Q: What does r²SCAN+rVV10 give for W$_{3}$Si$_{4}$O$_{8}$S$_{6}$ (space group P-62m)?
A: The density is 4.88 g/cm³, the energy above competing phases is 42 meV/atom and the cohesive energy is 6.18 eV/atom.

Task: estimate the r²SCAN+rVV10 result for Nd2BiO2 (space group P-3m1) (remark: 4f moments left out).
Answer: net magnetic moment 0.00 μB per atom

Task: estimate the Boltzmann equation in r²SCAN result for Pt$_{2}$SrAs$_{2}$ (space group Pbcn) (temperature: 300).
Answer: mean lattice thermal conductivity at 300 K by the Boltzmann equation in r2SCAN 6.26 W/(m K), lattice thermal conductivity in its worst direction at 300 K by the Boltzmann equation in r2SCAN 4.62 W/(m K), ratio of the best direction's lattice thermal conductivity to the worst's at 300 K by the Boltzmann equation in r2SCAN 1.71, mean width of the phonons, as a share of their frequency, at 300 K by the Boltzmann equation in r2SCAN 0.77 % and share of the lattice thermal conductivity that is tunnelling between modes at 300 K by the Boltzmann equation in r2SCAN 2.01 %

Q: What does r2SCAN give for Pd16S7 (space group I-43m)?
A: The density is 8.82 g/cm³, the energy above competing phases is -3 meV/atom, the cohesive energy is 4.07 eV/atom and the states at Fermi level is 0.68 per eV per atom.

Task: estimate the r²SCAN+rVV10 result for Zr$_{2}$OS$_{3}$ (space group P2$_{1}$/m).
Answer: density 4.00 g/cm³, energy above competing phases 59 meV/atom and cohesive energy 6.27 eV/atom

Task: estimate the r²SCAN+rVV10 result for IrSiSe$_{3}$ (space group P-31m).
Answer: formation energy -0.38 eV per atom

Task: estimate the r²SCAN+rVV10 result for GaBi$_{2}$I$_{4}$ (space group P-42$_{1}$m).
Answer: formation energy -0.23 eV per atom

Q: What does Boltzmann equation in PET-MAD, on a structure that the potential relaxed and DFT didn't give for Li3BaCrRe3B8P16 (space group R3m) (temperature: 300)?
A: The mean lattice thermal conductivity at 300 K by the Boltzmann equation in a learned potential is 1.43 W/(m K), the lattice thermal conductivity in its best direction at 300 K by the Boltzmann equation in a learned potential is 1.92 W/(m K), the lattice thermal conductivity in its worst direction at 300 K by the Boltzmann equation in a learned potential is 0.45 W/(m K), the ratio of the best direction's lattice thermal conductivity to the worst's at 300 K by the Boltzmann equation in a learned potential is 4.30, the mean lattice thermal conductivity with one isotope of each element at 300 K by the Boltzmann equation in a learned potential is 1.50 W/(m K) and the mean width of the phonons, as a share of their frequency, at 300 K by the Boltzmann equation in a learned potential is 5.15 %.

Q: What does isotropic Eliashberg theory in r²SCAN give for AlB2-type MgB2 (space group P6/mmm) (spin-orbit: if heavy)?
A: The superconducting temperature by isotropic Eliashberg theory is 15.3 K.
When it is measured, the superconducting temperature is 39 K (natural boron isotope mixture).

Task: estimate the r²SCAN+rVV10 result for Ca$_{2}$Sr$_{2}$Li$_{2}$Ge$_{2}$Te$_{4}$Se$_{3}$ (space group R-3m).
Answer: bulk modulus 34 GPa

Q: What does HSE06 give for Nb$_{2}$TaBiS$_{6}$ (space group P6$_{3}$22)?
A: The calculated least direct gap is 0.34 eV, the density is 6.23 g/cm³ and the energy above competing phases is -10 meV/atom.

Task: estimate the r²SCANh result for HfBaTe$_{3}$ (space group Pnma).
Answer: calculated least direct gap 0.50 eV, density 6.81 g/cm³ and energy above competing phases 13 meV/atom

Q: What does r²SCAN+rVV10 give for Sn$_{2}$AgAs$_{3}$ (space group Cc)?
A: The shear modulus is 23 GPa and the Young's modulus is 60 GPa.

Q: What does HSE06 with spin-orbit coupling give for Sn$_{2}$Ra (space group P-3m1)?
A: The inversion energy by HSE06 (negative if inverted) is -1.54 eV.

Task: estimate the r2SCAN result for Mo$_{3}$NbN(001) (space group P4/nmm).
Answer: work function 2.77 eV

Q: What does r2SCAN give for Ag$_{2}$Ca (space group Imma)?
A: The ratio of the second-greatest to the greatest of the three principal plasma energies is 0.85, the share of sunlight that a flat surface absorbs is 28 %, the plasmonic quality −ε1/ε2 at 1064 nm is 0.84, the reflectance at 1064 nm is 73 % and the contrast of the reflectance between polarisations at 1064 nm is 8 points.

Task: estimate the r2SCAN result for GaIn$_{6}$ (space group Pbcm).
Answer: width of the hyperbolic range of photon energy 0.00 eV, chroma C* 0.0, lightness L* 96, redness a* 0.00, yellowness b* 0.0 and least plasma energy over polarisations 5.26 eV

Q: What does r²SCAN+U give for VCrMnO$_{6}$ (space group P-1)?
A: The density is 4.15 g/cm³ and the energy above competing phases is 43 meV/atom.

Q: What does r2SCAN give for the (100) surface of Ba3MgAu3 (space group C2/m)?
A: The surface energy is 0.50 J/m².

Q: What does r²SCAN+rVV10 give for SnCu$_{2}$CaGeTe$_{4}$ (space group P1)?
A: The density is 5.79 g/cm³, the energy above competing phases is 82 meV/atom and the cohesive energy is 3.56 eV/atom.

Q: What does r²SCAN+rVV10 give for ThB$_{2}$C (space group R-3m)?
A: The density is 8.93 g/cm³, the energy above competing phases is -9 meV/atom, the cohesive energy is 7.24 eV/atom and the states at Fermi level is 0.17 per eV per atom.

Task: estimate the isotropic Eliashberg theory in r²SCAN result for Nb$_{2}$TiC$_{3}$ (space group P-3m1) (spin-orbit: if heavy).
Answer: superconducting temperature by isotropic Eliashberg theory in r2SCAN, with any correction for spin-orbit coupling 9.3 K

Task: estimate the HSE06 result for ErNaO$_{2}$ (space group R-3m) (remark: 4f levels left out).
Answer: calculated least direct gap 5.89 eV

Task: estimate the r²SCAN+DMFT at 600 K with a fixed double counting result for Ni$_{8}$Mn (space group I4/mmm) (double counting: fixed, bands: r2scan, kelvin: 600).
Answer: resistivity's change with a tenth of the assumed scattering rate 41 % and paramagnet's electronic thermal conductivity at 600 K by DMFT 43.2 W/(m K)

Q: What does TASK give for ZnLiPSe$_{4}$ (space group I-4)?
A: The calculated excess of the least direct gap over the band gap in TASK is 0.41 eV.

Q: What does r²SCAN+U, with HSE06's ε∞ give for Cu2Ti3O8 (space group C2/m)?
A: The highest vibration at Γ, with the longitudinal shift is 763 cm⁻¹ and the static birefringence is 2.73.

Q: What does r²SCAN+U give for WMoO4 (space group Cmmm) (temperature: 300)?
A: The share of the heat-carrying phonons' scattering that is by four-phonon collisions at 300 K by the Boltzmann equation in r2SCAN+U is 5.1 % and the free path beyond which half of the heat is carried at 300 K by the Boltzmann equation in r2SCAN+U is 78.2 nm.

Q: What does r2SCAN give for Sc$_{5}$ZnN$_{6}$ (space group R3m)?
A: The density is 4.49 g/cm³, the energy above competing phases is 129 meV/atom, the cohesive energy is 5.89 eV/atom and the states at Fermi level is 0.32 per eV per atom.

Q: What does full matrix elements in PBEsol, on HSE06's bands give for K$_{2}$Ge$_{2}$O$_{3}$ (space group I2$_{1}$3) (carriers: both)?
A: The electron mobility from full matrix elements is 32 cm²/(V s) and the hole mobility from full matrix elements is 160 cm²/(V s).

Task: estimate the r²SCAN+rVV10 result for ZnCaNI(101) (space group Pbca).
Answer: surface energy 0.56 J/m²

Q: What does r²SCAN+U with the gap of HSE06, with independent particles give for Al2VO5 (space group Cmcm)?
A: The film's extinction coefficient k at 193 nm is 0.48 and the film's refractive index n at 193 nm is 2.01.

Q: What does r2SCAN give for delta-zirconium dihydride(331)?
A: The surface energy is 1.53 J/m².